trigonal Ca$_2$SCl$_2$ (P$\bar{3}$m1, trigonal) by rVV10 => average electron effective mass 0.66 m0
trigonal CsScCdBr$_6$ (P312, trigonal) by HISS => average electron effective mass 0.99 m0
monoclinic CsHgFCl$_2$ (P2$_1$/m, monoclinic) by MS-B86bl => average electron effective mass 0.64 m0
SrMgO2 (P3121) by HSEsol => average electron effective mass 0.40 m0
BaTaSbO6 (P312) by PBEsol => average electron effective mass 0.56 m0
orthorhombic BaAu$_2$SnS$_4$ (I222, orthorhombic) by PBEsol => average electron effective mass 0.40 m0
trigonal Mg$_2$CdHf$_3$N$_6$ (P31m, trigonal) by AK13 (remark: doubtful) => average electron effective mass 1.05 m0
monoclinic calcium pyrovanadate (C2/m, monoclinic) by r2SCAN+D3(BJ) (remark: doubtful) => average electron effective mass 2.07 m0
rhombohedral Cs$_5$CuBi$_2$ (R$\bar{3}$m, rhombohedral) by PBEsol => average electron effective mass 0.16 m0
orthorhombic ordered Mg$_{0.5}$Hg$_{0.5}$S (Pna2$_1$, orthorhombic) by r2SCAN+SOC => average electron effective mass 0.22 m0
tetragonal NaTlCl$_4$ (I4$_1$/a, tetragonal) by r2SCAN => average electron effective mass 0.51 m0
orthorhombic Cs$_3$RbCd$_2$Sn$_2$Te$_8$ (P222, orthorhombic) by r2SCAN => average electron effective mass 0.41 m0